{"formula": "O-vacancy defect in a-In-Ga-Zn-O of metal composition In:Ga:Zn = 1:2:1 (atomic)", "case": "structure 8, 171 atoms per cell", "xc": "HISS", "remark": "a learned potential made the glass; not checked against measurements", "trap depth below EC of the (+2/0) level, with the energetically preferred site taken for each charge [eV]": 0.39}
{"formula": "substitutional F on the O site in amorphous Ga-Zn-O (Ga:Zn = 1:1)", "case": "at an O site with original Ga–O bonds of 1.92 and 1.96 Å and Zn–O bonds of 2.00 and 2.21 Å", "xc": "r2SCAN", "remark": "a learned potential made the glass; not checked against measurements; one site in one model", "Ec − ε(1+/1-) [eV]": -0.53}
{"formula": "low-density amorphous InGaZnO4 (5.53 g/cm³) with an O vacancy", "case": "structure 1, 168 atoms per cell", "xc": "HISS", "remark": "a learned potential made the glass; not checked against measurements", "trap depth below EC of the (+2/0) level, with the energetically preferred site taken for each charge [eV]": 0.13}